Computed values

At the r²SCAN level, the La2RuZn4 (100) surface [P4/nmm, tetragonal] (7.1 Å film) shows a surface energy per unit area of 1.0 J/m^2. At the LDA level, the SrPb2Te3 (11-20) surface [P-3m1, trigonal] (11.5 Å film) (remark: doubtful: it includes the strain energy of another functional's geometry) shows a surface energy per unit area of 0.6 J/m^2. According to MACE-MPA-0 (machine-learned potential), the (11-20) surface of Sc2PAs [P63/mmc] (7.5 Å film) has a surface energy per unit area of 1.2 J/m^2. At the LDA level, the Pt2Cu3Al2 (11-20) surface [R3m, rhombohedral] (5.5 Å film) (remark: doubtful: it includes the strain energy of another functional's geometry) shows a surface energy per unit area of 2.0 J/m^2.